Simulation summary

Formula	Space group	Case	Theory	Remark	Result
SbVS4	P-6m2	on the lattice of SbVSe4	DFT-LDA	-	electronic density of states near the Fermi level (within about 0.2 eV) 0.648 states/eV per atom; spin polarization near the Fermi level -33.30 %; maximum local spin moment 0.665 μ_B
rock-salt VC	Fm-3m	-	GFN1-xTB (tight binding)	without LO-TO splitting	top zone-centre optical mode 429 cm-1